formula; space group; functional; formation energy per atom [eV/atom]
Pt-Au-Cu-Pd compound Pt2AuCu2Pd3; C2/m, no. 12; PET-OMAD-S (machine-learned potential); -0.06